DFT results

Within DFT-r2SCAN, an O atom (bonded to 2 In and 1 Ga; 2.78 Å from the defect) at an O vacancy holding one H (charge -1; as H on metal; the missing O was bonded to 3 In and 1 Ga; nearest metals Zn at 1.4 Å, In at 1.8 Å, In at 2.3 Å, Ga at 3.0 Å and Ga at 3.5 Å) in underdense amorphous InGaZnO₄ of density 5.53 g/cm³ (remark: not checked against measurements; a learned potential made the glass; metals trap two of the electrons, and in HSE06 such forms are almost never as stable as charge +1; includes a lasting rearrangement of the glass; without the cell's charged background, about 0.2 eV higher per unit of positive charge; with the core hole its sign may differ) is found to have an O 1s binding energy shift without final-state effects, relative to the O average in the defect-free film of -0.16 eV and an initial-state O 1s core-level shift (CLS) from the same atom's binding energy in the pristine structure of 0.07 eV.